We ran r²SCAN+U on monoclinic LiFeSiO4 in Pc, No. 7 and found that its me* (DOS) is 32 m_0, its effective density of states in the conduction band at 300 K is 4.6e+21 cm⁻³, its gap to the next-higher conduction band in the same spin channel is 0.00 eV, its hole effective mass mh* is 9.9 m_0, its effective hole mass for density of states calculations is 11 m_0 and its NV (300 K) is 9.2e+20 cm⁻³.
We ran r2SCAN on monoclinic PdAg4Sn in C2/m, No. 12 and found that its E_f is -0.1 eV per atom.
When triclinic C13H11NSSe in P-1, No. 2 is calculated with r²SCAN+rVV10, the hole band mass in a direction inclined at 10° to [001] is 2.6 m_0, the m*h (23° off [11−1]) is 5.0 m_0 and the hole effective mass at 19° from the normal to the ac plane is 12 m_0.
We ran r2SCAN on Mg2ScTa3N6 in C2/m and found that its Im ε_inter at ħω = 3 eV is 6.7 and its Im ε_inter at ħω = 5 eV is 2.8.
When tetragonal FeCoNi2 in I4/mmm, No. 139 is calculated with r2SCAN, the absorption cross section per unit volume of a small sphere in water from 400 to 700 nm is 11 μm²/μm³ and the absorption cross section per unit volume of a small sphere in water from 700 to 1350 nm is 4.4 μm²/μm³.
We ran r²SCAN shifted to the HSE06 gap with spin–orbit coupling on RbK2BiSe3 in P213 and found that its zero-frequency electronic refractive index is 2.21, its ion-clamped dielectric constant is 4.89, its 589 nm refractive index is 2.46, its threshold energy for direct absorption of 1 per micrometer is 2.64 eV, its calculated energy difference ΔE (absorption onset minus band gap) is 0.02 eV and its threshold energy for direct absorption of 10 per micrometer is 2.69 eV.
We ran r2SCAN on cubic Pd2PtSn in F-43m, No. 216 and found that its absorption cross section per unit volume of a small sphere in water from 400 to 700 nm is 26 μm²/μm³ and its absorption cross section per unit volume of a small sphere in water from 700 to 1350 nm is 5.2 μm²/μm³.
When orthorhombic ScHfZn4 in Pmmm, No. 47 is calculated with r2SCAN, the scandium 3d density of states at the Fermi energy per eV per scandium atom is 1.27, the hafnium 5d density of states at the Fermi energy per eV per hafnium atom is 1.48 and the zinc 3d density of states at the Fermi energy per eV per zinc atom is 0.021.
When orthorhombic YZrRh in Pmmn, No. 59 is calculated with r2SCAN, the shortest Zr–Rh distance is 2.59 Å and the shortest Y–Rh distance is 2.81 Å.
When hexagonal Ca2RuGa3 in P6_3/mmc, No. 194 is calculated with r2SCAN, the Im ε_inter at ħω = 3 eV is 13 and the Im ε_inter at ħω = 5 eV is 7.0.
We ran r²SCAN+rVV10 on orthorhombic ZnBeTe2 in Pmn2_1, No. 31 and found that its avg. Bader charge (Zn) is 0.58 e, its avg. Bader charge (Be) is 1.55 e and its avg. Bader charge (Te) is -1.07 e.
We ran r2SCAN on cubic CuNi5S8 in F-43m, No. 216 and found that its color coordinate L* is 76, its CIELAB a* is 2, its CIELAB b* is 2 and its C* (CIELAB color) is 3.
When tetragonal BaCaRh2Ge2 in P4mm, No. 99 is calculated with r²SCAN+rVV10, the bulk modulus is 40 GPa.
When Pd5Pt3 in R-3m is calculated with r2SCAN, the ε′(633 nm) is -21 and the imaginary part of the dielectric constant at a wavelength of 633 nm is 19.
When monoclinic C8H6N2O in P2_1/c, No. 14 is calculated with r²SCAN+rVV10, the O-site Vzz is -13.0 ×10²¹ V/m², the O-site field-gradient asymmetry parameter is 0.62, the magnitude of e²qQ/h at the O site is 8.06 MHz and the frequency of the uppermost O NQR line is 2.27 MHz.
We ran r2SCAN on monoclinic Ba2PtAg in P2_1/m, No. 11 and found that its absorption cross section per unit volume of a small sphere in water from 400 to 700 nm is 21 μm²/μm³ and its absorption cross section per unit volume of a small sphere in water from 700 to 1350 nm is 9.1 μm²/μm³.